r²SCAN+rVV10 predicts that the etch step (*Si)SiH3 + HF(g) + H2O(g) → *SiH + H2O(g) + SiH3F(g) (HF breaking the last Si-Si back bond, with H2O as the proton's relay) on Si(111), with one H on each top Si atom (1.15 nm² cell) (remark: its k-points omit Γ, so the gap may be too wide) has an E_LUMO − E_vac of the slab (after the step, any gaseous product desorbed) of -3.62 eV.
HSE06-D3(BJ)//r²SCAN+rVV10 gives the etch step (*O)SiF3 + HF(g) → *OH + SiF4(g) (HF breaking the last Si-O back bond; once the site has reacted with 1 HF) on non-crystalline SiO2 bearing 4.1 fluorine atoms per nm² (reacting Si initially has nearest neighbors F at 1.56, 1.57 and 1.57 Å and O at 1.61 Å and loses its bond to the one at 1.61 Å, 1.45 nm² cell) (remark: one edge is a state of the slab's back; one patch of a glass that a learned potential made; one site of one small amorphous model; the surface is metastable, as it has a lower form) an E_LUMO − E_vac of the slab (after the step, any gaseous product desorbed) of -2.34 eV.